When the initial uptake of bis(ethylcyclopentadienyl)ruthenium after the inhibitor 3-hexyne (100 Pa; a full layer wherever it stays) on adsorbate-free Co(0001) against model SiOCH (methylated a-SiO2, 2.8 Si-bound CH3 and 1.4 OH per square nanometre) (at 10 Pa precursor) is calculated with transition-state theory on rev-vdW-DF2//r2SCAN+rVV10 (no better than guessing on published processes) (remark: this method missed its lab check on sticking probabilities; first steps on ideal surfaces, not a film's selectivity; one patch of a glass that a learned potential made; the limits are for a further step that takes 1 s or no time; the slab may have a lower form; this approach missed its lab check on selectivity; uptake on Co(0001) is rough; uptake on SiOCH may be too high), the lower limit of log10 of the uptake-rate ratio Co(0001)/SiOCH at 150 °C is -3.0 and the orders of magnitude by which uptake on Co(0001) is faster than on SiOCH at 150 °C, upper limit is -0.1.